We ran PET-OMat-S (machine-learned potential) on intermetallic Ta$_{2}$Ru$_{2}$NiCo$_{3}$ [C2/m, No. 12] (remark: without LO-TO splitting) and found that its highest zone-center phonon frequency is 274 cm⁻¹.
We ran DFT (PBEsol) on intermetallic PdNiAgSn [I-4m2, No. 119] and found that its elastic constant C44 is 68.00 GPa, its Drude plasma energy (mean over directions) is 6.892 eV, its Drude plasma energy (in the basal plane) is 6.776 eV, its Drude plasma energy (along c) is 7.120 eV, its resistivity times mean free path, ρλ (mean over directions) is 7.967 10⁻¹⁶ Ω m² and its resistivity times mean free path, ρλ (in the basal plane) is 8.067 10⁻¹⁶ Ω m².
When rocksalt InP [Fm-3m, No. 225] (+1% biaxial strain in the (110) plane) is calculated with DFT-LDA, the density of states within about 0.2 eV of the Fermi level is 0.522 states/eV per atom, the mean Fermi velocity is 7.752 10⁵ m/s, the energy relative to the unstrained cell is 1.919 meV/atom and the mean in-plane stress, positive in tension is 1.624 GPa.
When intermetallic In$_{2}$PdNi [P4/mmm, No. 123] is calculated with PET-OMat-S (machine-learned potential) (remark: without LO-TO splitting), the highest zone-center phonon frequency is 179 cm⁻¹.